Simulation summary

Compound, Space group, Case, Theory, Result
neodymium indium sulfide NdInS2, Fd-3m, -, "PBEsol, harmonic", "lowest Γ-point optical phonon frequency (PBEsol, negative if imaginary) 20 1/cm; highest Γ-point phonon frequency without LO-TO splitting (PBEsol) 246 1/cm; min ω_ph(q) over cell-doubling q (PBEsol, < 0 if imaginary) 23 1/cm; PBEsol frequency of the most unstable phonon mode (negative, or 0 if no mode is unstable) 0 1/cm; ω_max (PBEsol phonons) 259 1/cm; ⟨ω_ph⟩ from PBEsol 132 1/cm"
ordered K0.5Na0.5Cl, Imma, compare: mixture, DFT (LDA), V_0 (LDA) 24.49 Å^3/atom; E_f (LDA) -2.024 eV/atom
CsP2, P21/m, -, "r2SCAN, from the Fermi surface", mean free-carrier plasma frequency ω_pl 1.84 eV
thallium nickel sulfide TlNi2S3, R-3m, -, DFT (r2SCAN), net magnetization 0.0 μ_B/atom